C<sub>3</sub>H<sub>4</sub>N<sub>2</sub> binding to [Cr(C<sub>3</sub>H<sub>4</sub>N<sub>2</sub>)(H<sub>2</sub>O)<sub>5</sub>]³⁺ in water (giving [Cr(C<sub>3</sub>H<sub>4</sub>N<sub>2</sub>)<sub>2</sub>(H<sub>2</sub>O)<sub>4</sub>]³⁺ + H<sub>2</sub>O) (ligand, in any protonation state: imidazole) was studied in ωB97M-V/SMD//B3LYP-D4 with no outer waters (remark: this method missed its lab check; the method's mean absolute error on like measurements is 9.3 log units), where its log10 of the binding constant at 25 °C equals 6.9 and its standard Gibbs energy of reaction at 25 °C equals -39.2 kJ/mol.
A pair made of substitutional Mg on the Ga site and substitutional Si on the Ga site in GaN (charge 0, atom: N with 1 Si at 1.74 Å, 2 Ga at 1.97 to 1.98 Å and 1 Mg at 2.09 Å, 1.7 Å from the defect) was studied in r2SCAN ΔSCF (remark: such values missed their lab check), where its core-level N 1s binding-energy shift (relative to the perfect crystal) equals -0.02 eV, its initial-state part of the N 1s shift (relative to the perfect crystal) equals -0.30 eV and its final-state (screening) part of the N 1s shift (relative to the perfect crystal) equals 0.28 eV.
the reaction AlH(CH3)2F* + RuF4* → Al(CH3)2F* + RuHF4* on Al/Ru-terminated RuAl(110) was studied in r2SCAN+rVV10//rev-vdW-DF2 (remark: this method puts whole depositions too far uphill; the energy of spin polarization is rev-vdW-DF2's; the slab's lower magnetic state isn't used), where its reaction energy (each species adsorbed separately) equals 0.08 eV.
Within optB88-vdW//rev-vdW-DF2, MoO2Br2 adsorbed on Si-terminated Mo3Si(110) precovered with 5.9 I per nm² (1.35 nm² cell) (remark: the same calculation in rev-vdW-DF2 missed its lab check on clean surfaces; the layer rearranges into a higher form than its reference, and a lower one may exist; it may split as it lands) is found to have a change in adsorption energy from the clean surface (positive if weaker) of 2.70 eV.
Within r2SCAN, an In atom (with a share of the trapped electrons; neighbours O at 2.12, 2.14, 2.17, 2.23 and 2.24 Å; nearest metal In at 2.95 Å; 2.17 Å from the defect) at an O vacancy with one H 2.6 Å away (charge -1; as H on metal; the missing O was bonded to 3 In; the metals nearest to the vacant site are In at 1.6 Å, In at 2.2 Å, In at 2.5 Å, In at 2.8 Å and Ga at 3.0 Å) in amorphous oxide of In and Ga in the atomic ratio 3:1 (remark: a learned potential made the glass; it may ionize in a larger cell; metals trap two of the electrons, and in HSE06 such forms are almost never as stable as charge +1) is found to have a gain of s electrons in the atom's sphere (relative to the same atom without the defect) of 0.05.
Within HSEsol, a pair made of substitutional Mg on the Al site and substitutional Mg on the Al site in θ-Al<sub>2</sub>O<sub>3</sub> (C2/m, No. 12) (most favourable atomic arrangement for each defect charge) (remark: the pair may not be bound; the supercell may bias an open shell's anisotropy; not checked against measurements) is found to have a lowest principal value of the elastic dipole (positive if it expands the crystal) (charge -1, Fermi level at the valence band top) of 12.0 eV, a middle principal value of the elastic dipole (positive if it expands the crystal) (charge -1, Fermi level at the valence band top) of 13.4 eV and a highest principal value of the elastic dipole (positive if it expands the crystal) (charge -1, Fermi level at the valence band top) of 18.7 eV.
An O atom (of a hydroxyl; neighbours Zn at 1.97 Å (which has 4 O), Zn at 2.01 Å (5 O), Zn at 2.05 Å (4 O); H at 0.980 Å; 0.98 Å from the defect) at interstitial H (charge +1; as a hydroxyl; nearest metals Zn at 2.3 Å, Zn at 2.4 Å, Ga at 2.5 Å, Zn at 2.5 Å and Zn at 2.6 Å) in amorphous oxide of Ga and Zn in the atomic ratio 1:2 (broadened by 1 eV, energy scale aligned to the experimental peak of ZnO) was studied in LAK with a full core hole on r2SCAN geometries (remark: not checked against measurements; a learned potential made the glass), where its peak cross-section of the O K-edge absorption (1st of 2 peaks) equals 1.46 Mb and its peak cross-section of the O K-edge absorption (2nd of 2 peaks) equals 0.48 Mb.
The reaction Si-O + HCl → Si-Cl + H-O of one molecule with one Si-O bond in Si<sub>4</sub>O<sub>5</sub>N<sub>2</sub> in the amorphous state (a single typical 1.62 Å bond between the attacked Si (bound to 3 O, 1 N) and the leaving O (bound to 2 Si, bond angle 124°)) was studied in r2SCAN+rVV10 (remark: barely checked against measurements; a learned potential made the glass; probably about 0.2 eV too low, to judge by coupled cluster on molecules; the attacked bond doesn't fully break), where its transition-state energy (relative to the free gas and the empty glass) equals 1.69 eV and its activation barrier (from the molecule's lowest state beside the bond) equals 1.80 eV.
Rh interstitial in a-Sc<sub>2</sub>O<sub>3</sub> (charge state 0, averaged over the lowest-energy site in each cell) was studied in r2SCAN (remark: a learned potential made the glass), where its Bader charge of Rh equals 0.10 e and its net spin moment equals 1 μB.
A free-standing 2.4 nm thick (111) film of Al2Sc (Fd-3m) (21 atomic layers, both faces Al-terminated and cut 1.64 Å above the next Sc layer, 300 K, current along [10-1]) was studied in r2SCAN (remark: not checked against measurements), where its ballistic conductance per width equals 13.8 G₀/nm, its ballistic conductance per cross-sectional area equals 0.444 ×10¹⁵ S/m², its ratio to the bulk's ballistic conductance per area equals 0.817 and its ratio to the bulk's conductivity (at the same constant relaxation time) equals 0.629.
Within HSE06 on r2SCAN geometries, an In atom (bonded to 5 O and 1 H; to 6 O without the defect; 2.02 Å from the defect) at an O vacancy holding two H (charge +2; as one H on metal and a hydroxyl; the missing O was bonded to 2 In and 2 Zn; nearest metals Zn at 1.9 Å, In at 2.2 Å, In at 2.5 Å, Zn at 2.6 Å and Ga at 3.3 Å) in a-InGaZnO (In:Ga:Zn = 1:1:2) (remark: such values missed their lab check, which had only other elements; a learned potential made the glass) is found to have a quadrupole coupling C_Q of ¹¹⁵In of 238 MHz.
Within r2SCAN+rVV10, the reaction Ge-Ge + H2 → Ge-H + H-Ge of one molecule with one Ge-Ge bond in GeSe in the amorphous state (lowest of all such bonds tested) (remark: this method missed its lab check on reaction energies; a learned potential made the glass) is found to have a reaction energy (from the free gas and the empty glass, negative if favourable) of 0.21 eV.
Within RPBE, diffusion of the interstitial N along the coincidence interface of NiAl(110) with Ru(0001) (commensurate 8:15 supercell, rotated 30°, with Ru strained -0.2%/-2.2%) (remark: the same calculation in r2SCAN missed its lab check; an idealized interface) is found to have a migration barrier (along [001]) of 1.31 eV, a migration barrier (along [1-10]) of 1.08 eV, a migration barrier in the easiest direction minus the bulk's of 0.68 eV and a migration barrier in the easiest direction minus the bulk's, plus the segregation energy of -0.34 eV.
Within ωB97M-V/SMD//B3LYP-D4, the first transition state in the aqueous cleavage of the Si-Si bond of Si(OH)-Si at a corner of a ten-atom cage cut from silicon and capped with H, as on a (111) face (a cluster model of silicon) by OH⁻ with N(CH3)4⁺ (3 further explicit waters, etchant at 1 mol/L, its parts already together, direct path with no adduct; at this point: Si-O forms, Si-Si breaks and H transfer) is found to have a Si-Si Wiberg bond order (bond to the leaving group) of 0.80, an intrinsic atomic orbital charge on the central Si of 0.70 e, an intrinsic atomic orbital charge on the leaving Si of 0.07 e and a Si-O Wiberg bond order (forming bond) of 0.25.
the splitting of surface-bound OH into adsorbed hydrogen and oxygen atoms on Si/Ti-terminated Ti<sub>5</sub>Si<sub>3</sub>(0001) was studied in rev-vdW-DF2 (remark: this method missed its lab check; the program warned about an electronic state), where its activation barrier from the adsorbed reactant equals 0.51 eV.
Within r2SCAN, Sn interstitial in a-TiO<sub>2</sub> (charge state +2, averaged over the lowest-energy site in each cell) (remark: a learned potential made the glass) is found to have a Bader charge of Sn of 1.53 e and a net spin moment of 0.0 μB.